Calculated properties

- the reaction SiHF* → SiH* + F* on Si/Ti-terminated Ti5Si3(0001): rev-vdW-DF2 (remark: the program warned about an electronic state; the barrier may be too low, as DFT didn't follow the whole path) fluorine-silicon distance in the activated complex (bond being broken) 2.31 Å, magnitude of the imaginary frequency at the transition state in the rigid-slab approximation 151 cm-1, Bader charge on the adsorbate in the transition state (net) -1.11 e, change in forward activation energy on including zero-point energy -0.03 eV